According to r2SCAN with HSE06 band edges, Au in an interstitial position in hafnium dioxide (HfO₂) (space group Pca2₁, no. 29) (remark: a lower state may be missing; the carriers may be the host's own; a further charge may be stable) has a q_min (lowest stable charge state) of -1 e.
According to HSE06 on r2SCAN geometries, an O atom (bonded to 1 In, 2 Ga and 1 Zn; 3.25 Å from the defect) at an O vacancy holding one H (charge +1; as H on metal; the missing O was bonded to 2 In and 1 Zn; nearest metals In at 2.1 Å, In at 2.1 Å, Zn at 2.3 Å, Ga at 2.9 Å and Zn at 3.1 Å) in amorphous InGaZnO4 (remark: such values missed their lab check; a learned potential made the glass; the structure isn't a minimum in HSE06) has a ¹⁷O C_Q of -2.64 MHz.
At the RPBE ΔSCF on r2SCAN+rVV10 geometries level, an F atom (bonded to Ta; one of 3 alike) of intact adsorbed TaF5 on pristine Rh(111) (surface coverage 1.01 nm⁻²) (remark: not checked against measurements) shows a shift in fluorine 1s binding energy, referred to the vacuum level by adding the adsorbate-free surface's work function, from that of Ta-bonded F lying 1.88 Å from its heavy neighbor in TaF₅ vapor of -3.04 eV.
At the rev-vdW-DF2//r2SCAN+rVV10 level, the etch step (*N)2SiF2 + H2O(g) → (*N)SiF2(OH) + *NH (H2O breaking the Si-N back bond; once the site has reacted with 1 HF; the site also has a dative bond to *NH2) on (0001) surface of β-Si₃N₄ terminated by OH (6.0 nm⁻²) and NH (6.0 nm⁻²) (computational cell spanning 1.50 nm² in the surface plane) (remark: not checked against measurements; other bonds change too; the surface is metastable, as it has a lower form) shows a reaction energy at the most favourable site found (product relative to separated reactants) of -1.34 eV.
At the ωB97M-V//ωB97X-D3(BJ) level, electron-impact cracking of SF₂ gas to SF⁺ + F + 2e⁻ (remark: not checked against measurements) shows a thermochemical onset at 0 K of 14.03 eV.
According to DFT-PBEsol, off-center Cl on the Si site in yttrium monosilicide (YSi) (space group Cmcm, no. 63) (remark: not checked against measurements) has a defect formation energy relative to the lowest-energy Cl site at the Y-rich limit where a native defect becomes spontaneous of 0.00 eV, a defect formation energy relative to the lowest-energy Cl site at the Si-rich limit where a native defect becomes spontaneous of 1.05 eV and a formation energy above that of the most favorable Cl site, for chemical potentials at the middle of their allowed range of 0.00 eV.
According to r2SCAN+rVV10, the reaction AsH2C(CH3)3(g) → AsHC(CH3)3* + H* (dissociative adsorption; AsHC(CH3)3 goes to the Al atom and H to the As atom) at two bonded surface atoms (bare Al and bare As) on clean (110) face of AlAs (cell cross-section 1.36 nm² parallel to the surface) has a Bader partial charge of the reacting aluminum atom at the transition state of 2.06 e and a Bader partial charge of the reacting hydrogen atom at the transition state of -0.01 e.
At the rev-vdW-DF2//r2SCAN+rVV10 level, the reaction WF6 → WF5* + F* at a full inhibitor layer of aniline (bound by aniline + OH* → C6H6N* + H2O; 4.5 per nm²), less one molecule per cell, on amorphous Al₂O₃ surface bearing 7.2 OH groups per nm² (cell footprint 1.11 nm²) (remark: not checked against measurements; an unconfirmed saddle; one patch of a glass that a learned potential made; the slab has a lower form) shows an apparent barrier (transition state vs. separated reactants) of 1.20 eV, an activation barrier relative to the adsorbed state of 1.72 eV and a transition-state destabilization by the inhibitor (positive if raised), inhibited minus uninhibited surface at their respective best sites of 2.29 eV.
At the HSE06 ΔSCF on r2SCAN+rVV10 geometries level, an N atom (bonded to 2 H and C, and to Zn of the surface; donating 2 H bonds to O) of intact adsorbed aniline on hydroxyl-terminated wurtzite ZnO(0001) with bridging OH at a surface density of 5.6 nm⁻² (surface coverage 0.92 nm⁻²) (remark: the slab has an unscreened polarization field; the slab's own field lowers the top's lines by roughly 0.2 eV against the substrate's; a bond of the surface opens) shows a N 1s BE (vs. E_vac of the adsorbate-free surface, one-point calibration to experiment) of 403.16 eV.
According to HISS, an O vacancy near the interface of HfO₂/SiO₂ on Si(110) (SiO₂ side of interface 1 between the upper Si(110) surface and amorphous SiO₂, depth 2.5 Å, site coordinated to 2 Si) (remark: one site in one model; shallow levels aren't counted) has a stable defect charge state q from VBM to CBM of Si of 0.00 e.
According to r2SCAN+rVV10, a Cl atom (in ClIn; bonded to In) of reacted InCl3 (split into ClIn (on Ru) and 2 × Cl (on Ru)) on bare Ru(0001) (coverage 0.99 per nm²) (remark: other products may be lower) has a Cl–In bond length of 2.32 Å and a height above the topmost non-hydrogen atom of the adsorbate-free surface of 4.5 Å.
According to hybrid DFT (HSE06), a Na atom occupying an In lattice site in c-indium sesquioxide (charge -1, spin 1/2, on the In site with 6 O at a mean 2.18 Å, about C1 symmetry, nucleus: In with 6 O at 2.08 to 2.40 Å, 2.4 Å from the atom with the most spin) (remark: this charge is never the stable one; the isotropic part lacks core polarization) has a smallest-magnitude principal value of the ¹¹⁵In hyperfine tensor of -212 MHz, an indium-115 hyperfine tensor eigenvalue with the second-largest absolute value of -218 MHz and a ¹¹⁵In hyperfine A-tensor eigenvalue with the largest absolute value of -224 MHz.
According to DFT (r2SCAN), Ce-substituted HfO₂ with the tetragonal P42/nmc structure and an Ce cation fraction of 6.25% (-2% biaxial strain relative to the polar phase's (001) plane, lowest-energy orientation for this phase, one Hf₃₀Ce₂O₆₄ SQS cell) (remark: not checked against measurements) has a pseudocubic short-axis length of 4.957 Å, an intermediate edge length of the pseudocubic cell of 5.163 Å and a largest pseudocubic lattice parameter of 5.241 Å.
At the scalar-relativistic CCSD(T) level, an isolated pair of neutral B and Mo atoms (lowest electronic state found, head-on collision, by centre-of-mass energy) (remark: not checked against measurements) shows a closest-approach distance at 1 eV of 1.427 Å, a closest-approach distance at 3 eV of 1.353 Å, a closest-approach distance at 10 eV of 1.209 Å, a closest-approach distance at 30 eV of 1.020 Å, a closest-approach distance at 100 eV of 0.792 Å and a closest-approach distance at 300 eV of 0.579 Å.
At the DFT-PBEsol level, the layered hexagonal polymorph of AlN (kept unbuckled) with indium on 25% of all metal sites (those of one basal plane filled before the adjacent plane is started) (fully relaxed Al₃₆In₁₂N₄₈ supercell) (remark: not checked against measurements) shows an energy relative to the wurtzite phase of 347.1 meV per formula unit.
According to rev-vdW-DF2//r2SCAN+rVV10, the reaction O-[C3H9Si]* + ZrCl4 → O-ZrCl3* + [C3H9Si]Cl at a full inhibitor layer of (dimethylamino)trimethylsilane (bound by SiMe3(NMe2) + H* → SiC3H9* + C2H7N; 2.8 per nm²), less one molecule per cell, on amorphous SiO₂ surface bearing 4.1 OH groups per nm² (cell footprint 1.45 nm²) (remark: not checked against measurements; one patch of a glass that a learned potential made; the slab has a lower form) has an apparent barrier (transition state vs. separated reactants) of 0.95 eV, an activation barrier relative to the adsorbed state of 1.66 eV, a ΔEr for forming the adsorbed products from the non-interacting reactants of -0.45 eV and a ΔEr for non-interacting reactants going to non-interacting products of -0.09 eV.